Computed values

At the r²SCAN level, diffusion of the Sc vacancy along the Σ11 (113)[1-10] symmetric tilt grain boundary in L12 Al3Sc (remark: not checked against measurements) shows an energy of the defect at the boundary minus that of the same defect in bulk Al3Sc of -0.63 eV.